{"formula": "SrMgO2", "sg": "No. 129", "xc": "HSE06", "computed smallest direct gap [eV]": 5.011}
{"formula": "In2Ga2PAs3", "sg": "No. 156", "case": "uniaxial [0001] strain of +1.2%", "xc": "HSE06", "computed smallest direct gap [eV]": 0.487}
{"formula": "Pb4STe3", "sg": "C2/m", "case": "+1.5% uniaxial strain along [010], other dimensions held", "xc": "LDA", "computed smallest direct gap [eV]": 0.634}
{"formula": "BeZn3Se2Te2", "sg": "No. 25", "case": "external pressure of 1.5 GPa", "xc": "PBEsol", "computed smallest direct gap [eV]": 1.418}
{"formula": "KHg2InSe4", "sg": "I222", "xc": "r2SCAN+D3(BJ)-ATM", "computed smallest direct gap [eV]": 1.830}
{"formula": "Ge2Bi2S5", "sg": "No. 164", "xc": "r2SCAN", "computed smallest direct gap [eV]": 0.814}
{"formula": "CsBe4P3", "sg": "No. 123", "xc": "DD-r2SCANH", "computed smallest direct gap [eV]": 1.818}
{"formula": "InGa3Al4P8", "sg": "No. 160", "xc": "LDA", "computed smallest direct gap [eV]": 1.213}
{"formula": "MgSc2GeO6", "sg": "No. 164", "case": "+1.6% biaxial (0001) strain at constant perpendicular cell length", "xc": "M05-2X", "computed smallest direct gap [eV]": 3.227}
{"formula": "MgHg4STe4", "sg": "No. 44", "case": "uniaxial [001] strain of -1%", "xc": "HSE06", "computed smallest direct gap [eV]": 0.331, "energy relative to the unstrained cell [meV/atom]": 0.248, "uniaxial stress, positive in tension [GPa]": -0.241}
{"formula": "half-Heusler NbIrSn", "case": "biaxially strained by +1.6% in the (001) plane", "xc": "HSE06", "computed smallest direct gap [eV]": 1.664}
{"formula": "BeZnSe2", "sg": "No. 156", "case": "uniaxial [0001] strain of -4.5%", "xc": "HSE06", "computed smallest direct gap [eV]": 3.610}